Computed values

Compound  Symmetry  Case  Method  Remark  Result
RbCdSbBr3Cl3  P1, no. 1  -  PET-OMAD-S (machine-learned potential)  -  volume 34.5 Å^3/atom
Al5N2P3  R3m, no. 160  -  r2SCAN+SOC  -  volume 16.1 Å^3/atom
Lu3FeSb  Pm-3m, no. 221  -  HSE06  -  near-Fermi-level density of states (DOS, window half-width ≈ 0.2 eV) 0.837 states/eV per atom; Hill shear modulus 20.96 GPa; Hill Young's modulus E_H 56.53 GPa; Poisson's ratio (Hill) 0.349; longitudinal sound speed in the polycrystalline material 3.109 km/s; polycrystalline shear wave velocity 1.499 km/s
K2CdZrO4  I-4, no. 82  -  r2SCAN+D3(BJ)-ATM  -  calculated bandgap 3.22 eV
aluminum orthoniobate (AlNbO4)  I4_1md, no. 109  +1.5% shear, axes [001] and [100]  PBEsol  -  softest optical mode frequency at q = 0 (negative if unstable) 65.80 cm^-1
Mg2Zn5Se2Te5  R3m  -  HSE06  -  calculated E_g^dir 1.535 eV
BaCaSi  Pnma, no. 62  -  PBEsol  -  volume 31.7 Å^3/atom
CrCu5  Cmmm, no. 65  constrained to the CrRh5 lattice  r2SCAN  -  net magnetization 0.71 μ_B/atom
CaGaAlSe2S2  P2_1, no. 4  (010) biaxial strain, ε = +1.6%  PBEsol  -  volume 24.6 Å^3/atom
K2HfF4BrCl  Cm, no. 8  -  HSE06+BSE  -  E_b^exc of the direct-exciton ground state 2.260 eV; energy of the first bright exciton 4.781 eV; index of refraction n at a wavelength of 589 nm accounting for electron-hole attraction 1.703
Hf3ZrCN3  Pmm2, no. 25  -  r2SCAN  -  volume 11.9 Å^3/atom
CrMoIr8  P4/m, no. 83  -  r2SCAN  -  near-Fermi-level density of states (DOS, window half-width ≈ 0.2 eV) 0.780 states/eV per atom; spin polarization near the Fermi level 10.10 %; largest local spin magnetic moment μ_spin 2.568 μB
MnPtF6  R-3, no. 148  under uniaxial strain of +3% in the [11-20] direction  HSE06  -  calculated bandgap 3.75 eV
Ta3Ru  Fm-3m  -  PBEsol  -  bulk modulus B_0 245 GPa
Sr2ZnO2Br2  C2/m, no. 12  constrained to the Sr2ZnO2I2 lattice  DD-r2SCANH  -  calculated bandgap 6.17 eV
MgHgZnSe3  P3m1, no. 156  biaxially strained by -3% in the (11-20) plane, cell otherwise fixed  Hartree-Fock  without LO-TO splitting  highest Γ-point phonon frequency 323 cm^-1